DFT results

bilayer PtS2 in antiparallel alignment as it slides from the AbC AcB to the AbC BaC configuration, compressed along the stacking direction at 8 GPa, stacking written bottom first, anions in caps by rev-vdW-DF2 (remark: not checked against measurements; this method probably binds layers somewhat too strongly) → energy barrier to lateral sliding of the layers 82.65 meV per unit cell, E_barrier/A for interlayer sliding 7.587 meV/Å²
bilayer of WSSe (S-W-Se from the bottom) on WSSe (Se-W-S from the bottom) sliding from AbA BcB to AbA CaC stacking, compressed along the stacking direction at 4 GPa, stacking written bottom first, anions in caps by optB86b-vdW (remark: not checked against measurements; sensitive to the choice of valence shells) → energy barrier to lateral sliding of the layers 39.32 meV per unit cell, E_barrier/A for interlayer sliding 4.348 meV/Å², ideal interlayer shear strength 1169 MPa